DFT results

OH-terminated amorphous HfO2 (6.7 OH nm⁻²), reaction O-H* + MoO2Cl2 → O-MoO2Cl* + HCl at a full inhibitor layer of bis(dimethylamino)dimethylsilane (bound by SiMe2(NMe2)2 + H* → SiC4H12N* + C2H7N; 1.7 per nm²), 1.19 nm² cell
functional: HSE06-D3(BJ)//r²SCAN+rVV10
remark: not checked against measurements; one patch of a glass that a learned potential made
E(separated products) − E(separated reactants): -0.96 eV